DFT results

optB86b-vdW run on Mn8N in Fm-3m (remark: doubtful: the result may owe much to the strain of another method's geometry) finished: density of states within about 0.2 eV of the Fermi level = 1.419 states/eV per atom, spin polarisation near the Fermi level = 6.33 %, largest spin moment on one atom = 3.447 μB
DSH run on 3R-MoS2 in R3m finished: computed band gap = 1.46 eV
MS1 run on Al3InS6 in R3, using the Sc3InS6 cell parameters finished: computed smallest direct gap = 1.578 eV
PBEsol run on MnRu2Bi in Fm-3m finished: elastic Debye temperature = 336.2 K
RPA@r2SCAN run on LiTiRuP in F-43m finished: formation energy = -0.65 eV/atom
rSCAN run on Al3GaAs2Sb2 in C2 (remark: doubtful: it includes the strain energy of another functional's geometry) finished: energy of mixing from Al2AsSb and Ga2AsSb in the I-42d structure = 2.431 meV/atom
PBEsol run on Ba2LaHfO6 in C2/m finished: elastic Debye temperature = 326.4 K
mBJ run on cassiterite (tin dioxide) finished: computed band gap = 3.06 eV [expt.: band gap 3.6 eV (tetragonal)]